First-principles data

Crystal & Space group & Case & Method & Result \\
\hline
MoCrP & Pnma & - & r2SCAN & Neel temperature 454 K; mean field temperature 606 K; Curie Weiss temperature 139 K; magnon bandwidth 256 meV; fastest magnon speed 44 km/s; slowest magnon speed 24 km/s \\
MgTiIrGa intermetallic & F-43m & electrons as charge carriers & HSE06+SOC & Seebeck coefficient at 900 K (doping 1e+18 per cm³) -836 μV/K; Seebeck coefficient at 900 K (doping 1e+19 per cm³) -665 μV/K; Seebeck coefficient at 900 K (doping 1e+20 per cm³) -468 μV/K; Seebeck coefficient at 900 K (doping 1e+21 per cm³) -276 μV/K \\
Ba$_2$PtAu$_6$Bi intermetallic & C2/m & - & r2SCAN & field gradient Vzz (Pt) -17.6 ×10²¹ V/m²; field gradient's asymmetry (Pt) 0.33 \\
Ag$_3$SbSe$_4$ & I-42m & hole carriers & HSE06+SOC & Seebeck coefficient at 600 K (doping 1e+18 per cm³) 448 μV/K; Seebeck coefficient at 600 K (doping 1e+19 per cm³) 421 μV/K; Seebeck coefficient at 600 K (doping 1e+20 per cm³) 238 μV/K; Seebeck coefficient at 600 K (doping 1e+21 per cm³) 107 μV/K \\
cobalt antimonide CoSb$_3$ & Im-3 & 600 K & r2SCAN & lattice thermal conductivity 6.0 W/(m K); lattice thermal conductivity in 100 nm grains 3.2 W/(m K); lattice thermal diffusivity 3.4 mm²/s \\
Cu$_3$TaSe$_4$ (110) [P-43m]/ScVO$_4$ (101) [I4$_1$/amd] junction & - & - & r2SCAN+rVV10 & work of separation 0.45 J/m² \\
CaB$_5$O$_7$F$_3$ & Cmc2$_1$ & 300 K & r2SCAN & lattice thermal conductivity 2.5 W/(m K); isotopically pure lattice thermal conductivity 2.6 W/(m K); lattice thermal conductivity in 100 nm grains 2.2 W/(m K); lattice thermal diffusivity 1.1 mm²/s; heat capacity weighted anharmonic linewidth percent of frequency 2.0 \\
alpha-VIr & Cmmm & - & r2SCAN+SOC & orbital moments (spins along c, V) 0.010 μB; orbital moments (spins along b, V) 0.011 μB \\
Fe$_2$CoIr$_5$ intermetallic & I4/mmm & - & r2SCAN+SOC & magnetic anisotropy constant -4.48 MJ/m³; magnetic anisotropy energy -1.0 meV per magnetic atom \\
Ba8Pt3S & R-3m & - & r2SCAN+rVV10 & states at the Fermi level 0.62 per eV per atom \\
YOF & Pnma & - & r2SCAN & mean linear thermal expansion (1000 K) 10.5 ppm/K \\
10H-ZnS & - & electrons as charge carriers & HSE06+SOC & Seebeck coefficient at 600 K (doping 1e+18 per cm³) -377 μV/K; Seebeck coefficient at 600 K (doping 1e+19 per cm³) -190 μV/K; Seebeck coefficient at 600 K (doping 1e+20 per cm³) -60 μV/K \\